Calculated properties

With HSE06 ΔSCF on r2SCAN+rVV10 geometries, we obtain for a surface Hf atom (bonded to 3 O and 3 F, and to Cl of the adsorbate; 2.2 Å below the adsorbate-free surface's top heavy atom) beside intact adsorbed SiMe3Cl on fluorinated monoclinic HfO2(-111), with 18.3 F per nm² (coverage 0.76 per nm²) (remark: its lab check passed, but had no case like this; the surface is metastable, as it has a lower form; a bond of the surface opens; less sure for a transition metal in a compound) a core-level Hf 4f7/2 binding-energy shift (relative to the substrate's own line) of 0.89 eV.